Calculated properties

At the DFT (r2SCAN) level, La3YS4 in C2/m shows a heat of formation of -2.39 eV atom⁻¹.